Calculated properties

## Ca and Ti co-doped wurtzite AlN (16.7% and 16.7% of cation sites, respectively), (0001) film at 0% biaxial strain, one quasi-random Al32Ca8Ti8N48 cell
DFT (LDA) results
remark: not checked against measurements
clamped static relative permittivity perpendicular to the c axis: 10.64
low-frequency dielectric constant for E ∥ c, clamped cell: 13.15

## wurtzite-structure AlN with 8.33% of its cation sites occupied by Gd, (0001) film at +2% biaxial strain, one quasi-random Al44Gd4N48 cell
r2SCAN+rVV10 results
remark: not checked against measurements
clamped static relative permittivity perpendicular to the c axis: 8.94
low-frequency dielectric constant for E ∥ c, clamped cell: 10.82

## wurtzite-structure Ga0.75Sc0.25N with 8.33% of its cation sites occupied by In, stress-free, one quasi-random Ga32Sc12In4N48 cell
r2SCAN+rVV10 results
remark: not checked against measurements
clamped static relative permittivity perpendicular to the c axis: 10.57
low-frequency dielectric constant for E ∥ c, clamped cell: 12.71

## wurtzite AlN with La on 16.7% of the cation sites, with the dopants filling whole columns along c, stress-free, Al40La8N48 cell
hybrid DFT (HSE06) results
clamped static relative permittivity perpendicular to the c axis: 11.21
low-frequency dielectric constant for E ∥ c, clamped cell: 11.77

## Be and Sn co-doped wurtzite AlN (12.5% and 12.5% of cation sites, respectively), stress-free, one quasi-random Al36Be6Sn6N48 cell
hybrid DFT (HSE06) results
clamped static relative permittivity perpendicular to the c axis: 9.00
low-frequency dielectric constant for E ∥ c, clamped cell: 10.55

## wurtzite Al0.67Sc0.33N with Zn on 2.08% of the cation sites and O on 2.08% of the anion sites, stress-free, one quasi-random Al31Sc16ZnN47O cell
DFT (r2SCAN) results
clamped static relative permittivity perpendicular to the c axis: 9.46
low-frequency dielectric constant for E ∥ c, clamped cell: 13.74

## wurtzite-structure GaN with 16.7% of its cation sites occupied by La, (0001) film at +3% biaxial strain, one quasi-random Ga40La8N48 cell
DFT (LDA) results
remark: not checked against measurements
clamped static relative permittivity perpendicular to the c axis: 14.06
low-frequency dielectric constant for E ∥ c, clamped cell: 15.40

## Zn and Ti co-doped wurtzite GaN (12.5% and 12.5% of cation sites, respectively), stress-free, one quasi-random Ga36Zn6Ti6N48 cell
DFT (LDA) results
remark: not checked against measurements
clamped static relative permittivity perpendicular to the c axis: 11.27
low-frequency dielectric constant for E ∥ c, clamped cell: 13.34

## Li and B co-doped wurtzite ZnO (8.33% and 8.33% of cation sites, respectively), stress-free, one quasi-random Zn40Li4B4O48 cell
hybrid DFT (HSE06) results
remark: not checked against measurements
clamped static relative permittivity perpendicular to the c axis: 9.11
low-frequency dielectric constant for E ∥ c, clamped cell: 9.26

## wurtzite Al0.67Sc0.33N with Zn on 8.33% of the cation sites and O on 8.33% of the anion sites, stress-free, one quasi-random Al28Sc16Zn4N44O4 cell
DFT (LDA) results
clamped static relative permittivity perpendicular to the c axis: 9.83
low-frequency dielectric constant for E ∥ c, clamped cell: 16.97

## wurtzite-structure Ga0.75Sc0.25N with 16.7% of its cation sites occupied by Gd, stress-free, one quasi-random Ga28Sc12Gd8N48 cell
DFT (PBEsol) results
remark: not checked against measurements
clamped static relative permittivity perpendicular to the c axis: 12.29
low-frequency dielectric constant for E ∥ c, clamped cell: 16.36

## Zn and Si co-doped wurtzite Al0.75Sc0.25N (8.33% and 8.33% of cation sites, respectively), stress-free, one quasi-random Al28Sc12Si4Zn4N48 cell
DFT (PBEsol) results
clamped static relative permittivity perpendicular to the c axis: 10.09
low-frequency dielectric constant for E ∥ c, clamped cell: 13.58

## wurtzite-structure Al0.75Sc0.25N with 8.33% of its cation sites occupied by Y, (0001) film at 0% biaxial strain, one quasi-random Al32Sc12Y4N48 cell
DFT (PBEsol) results
remark: not checked against measurements
clamped static relative permittivity perpendicular to the c axis: 10.27
low-frequency dielectric constant for E ∥ c, clamped cell: 14.24

## wurtzite Al0.75Sc0.25N with Zn on 6.25% of the cation sites and compensating vacancies on 2.08% of the N sites, stress-free, one quasi-random Al33Sc12Zn3N47 cell
r2SCAN+rVV10 results
clamped static relative permittivity perpendicular to the c axis: 9.19
low-frequency dielectric constant for E ∥ c, clamped cell: 11.70

## zirconium-doped wurtzite Al0.75Sc0.25N (18.8% of the cation sites) with 6.25% compensating cation vacancies, stress-free, one quasi-random Al24Sc12Zr9N48 cell
DFT (LDA) results
clamped static relative permittivity perpendicular to the c axis: 11.56
low-frequency dielectric constant for E ∥ c, clamped cell: 31.69

## Ca and Si co-doped wurtzite AlN (8.33% and 8.33% of cation sites, respectively), (0001) film at -2% biaxial strain, one quasi-random Al40Ca4Si4N48 cell
DFT (LDA) results
remark: not checked against measurements
clamped static relative permittivity perpendicular to the c axis: 8.44
low-frequency dielectric constant for E ∥ c, clamped cell: 10.10